Mn at the Σ17 (530)[001] symmetric tilt grain boundary in bcc Mo, substituting on the most compressed Mo site, one solute atom per 0.87 nm²
functional: DFT (r2SCAN)
remark: this method missed its lab check
segregation energy from a substitutional site in bulk Mo (negative if bound): -0.23 eV